Simulation summary

When neutral interstitial H (H_i) in Ge2Si5C [Amm2, orthorhombic] (32-atom simulation cell) is calculated with DFT-HSE06, the density of states N(E) averaged over approximately EF ± 0.4 eV is 0.123 states/eV per atom.
When Ta substituting for Zr (Ta_Zr) in ZrPdNiSn [F-43m, cubic] (1/8 substitution) is calculated with DFT-r2SCAN, the density of states N(E) averaged over approximately EF ± 0.4 eV is 0.454 states/eV per atom.
We ran DFT-HSE06 on Pd substituting for Ni (next to 5 Co, 2 Fe and 5 Ni) in Fe2Co3Ni4 [C2/m] (1 in 16) and found that its density of states N(E) averaged over approximately EF ± 0.4 eV is 0.278 states/eV per atom, its spin polarization near EF is -30.80 %, its cell spin magnetic moment is 59.52 Bohr magnetons and its maximum spin magnetic moment on a single atom is 3.296 Bohr magnetons.
When a neutral vacant Ga site (Va_Ga) in Sc3RuRh2Ga3 [P-62m, hexagonal] (27-atom simulation cell) is calculated with DFT-r2SCAN, the density of states N(E) averaged over approximately EF ± 0.4 eV is 0.651 states/eV per atom.
We ran r2SCAN+D3(BJ)-ATM+SOC on a neutral Sr antisite on the In site (Sr_In) (site 3 of 4) in SrMg2In9 [P4/mmm, tetragonal] (24-atom simulation cell) and found that its density of states N(E) averaged over approximately EF ± 0.4 eV is 0.405 states/eV per atom.
We ran MGGAC on Rh3Pd [I4/mmm] and found that its density of states N(E) averaged over approximately EF ± 0.4 eV is 1.443 states/eV per atom.
When a neutral Ir vacancy (5-fold site) in La2Ir3NiP4 [P-4m2] (40-atom cell) is calculated with DFT-HSE06, the density of states N(E) averaged over approximately EF ± 0.4 eV is 0.338 states/eV per atom.
We ran mBEEF on a neutral vacant Ta site (Va_Ta) in TiTaCu2Ge4 [P4mm, tetragonal] (32-atom simulation cell) and found that its density of states N(E) averaged over approximately EF ± 0.4 eV is 0.368 states/eV per atom.
When Au7Ag5 [C2/m, monoclinic] is calculated with r2SCAN+D3(BJ)+SOC, the density of states N(E) averaged over approximately EF ± 0.4 eV is 0.266 states/eV per atom.
When In substituting for Ga in Mg2Rh5GaB2 [P4/mbm] (1 in 4) is calculated with DFT-r2SCAN, the density of states N(E) averaged over approximately EF ± 0.4 eV is 0.268 states/eV per atom.
When Cd substituting for Zn in CeZn2Al2 [I4/mmm] (1 in 10) is calculated with DFT-HSE06, the density of states N(E) averaged over approximately EF ± 0.4 eV is 0.242 states/eV per atom, the spin polarization near EF is -0.49 %, the cell spin magnetic moment is 5.105 Bohr magnetons and the maximum spin magnetic moment on a single atom is 0.987 Bohr magnetons.
We ran r2SCAN+D3(BJ) on a neutral Se-on-Ta antisite in TaNb2WSe8 [Pmm2] (48-atom cell) and found that its density of states N(E) averaged over approximately EF ± 0.4 eV is 0.443 states/eV per atom.
We ran DFT-HSE06 on a neutral vacant Co site (Va_Co) in Mo2Ru3Co3 [P-6m2, hexagonal] (24-atom simulation cell) and found that its density of states N(E) averaged over approximately EF ± 0.4 eV is 0.518 states/eV per atom.
We ran DFT-HSE06 on S substituting for B (S_B) (site 2 of 3) in YB4 [P4/mbm, tetragonal] (6.25% S substitution) and found that its density of states N(E) averaged over approximately EF ± 0.4 eV is 0.137 states/eV per atom.
We ran r2SCAN+rVV10 on Fe substituting for Au in δ-AuSn [P63/mmc] (1 in 16) and found that its density of states N(E) averaged over approximately EF ± 0.4 eV is 0.328 states/eV per atom, its spin polarization near EF is -11.49 %, its cell spin magnetic moment is 2.478 Bohr magnetons and its maximum spin magnetic moment on a single atom is 2.793 Bohr magnetons.
We ran DFT-r2SCAN on Cu substituting for Au in Au2In3Sb [P-4m2] (1 in 8) and found that its density of states N(E) averaged over approximately EF ± 0.4 eV is 0.349 states/eV per atom.